Simulation summary

Within r2SCAN, orthorhombic EuCo2Ga8 in Pbam is found to have a principal component of the electric field gradient at the europium site of -7.54 ×10²¹ V/m², a η of the EFG at Eu of 0.49, an absolute value of eQV_zz/h at the europium nucleus of 165 MHz and a highest nuclear quadrupole resonance frequency of europium of 47.3 MHz.
Within r2SCAN+rVV10, hexagonal K5CuAs2 in P6_3/mmc is found to have an effective mass of holes in the a–b plane of 2.8 m_0 and a c-axis hole effective mass of 13 m_0.
triclinic C16H14IN3O2 in P1 was studied in r2SCAN+rVV10, where its elastic stiffness C11 equals 14.3 GPa, its elastic stiffness C12 equals 10.0 GPa, its elastic stiffness C13 equals 8.3 GPa, its elastic stiffness C22 equals 22.5 GPa, its elastic stiffness C23 equals 9.2 GPa and its elastic stiffness C33 equals 37.5 GPa.
monoclinic C7H7IO2 in P2_1 was studied in r2SCAN+rVV10, where its electron density-of-states effective mass equals 14 m_0, its effective density of states at the conduction band edge at 300 K equals 1.3e+21 per cm³, its energy separation between the two lowest conduction bands equals 0.00 eV, its mh equals 3.8 m_0, its hole density-of-states effective mass equals 6.0 m_0 and its Nv at 300 K equals 3.7e+20 per cm³.